Computed values

When Mo on Al's site in wurtzite AlN (P63mc) (charge +1, spin 1, about C3v symmetry, nucleus: Al with 4 N at 1.89 to 1.91 Å, 3.22 Å from the atom with the most spin, mean of 3 alike) is calculated with HSE06 (remark: the isotropic part lacks core polarization), the isotropic ²⁷Al hyperfine coupling a is 7.74 MHz and the axial ²⁷Al hyperfine coupling b (A∥ = a + 2b) is 0.96 MHz. We ran HSE06 on the zinc–zinc complex (Zn_Al–Zn_Al) in alpha-Al2O3 (charge +1, spin 3/2, about C1 symmetry, nucleus: Al with 6 O at 1.83 to 1.98 Å, 1.95 Å from the atom with the most spin) (remark: the ground state is unsure; the isotropic part lacks core polarization) and found that its isotropic ²⁷Al hyperfine coupling a is -8.69 MHz and its axial ²⁷Al hyperfine coupling b (A∥ = a + 2b) is -0.16 MHz.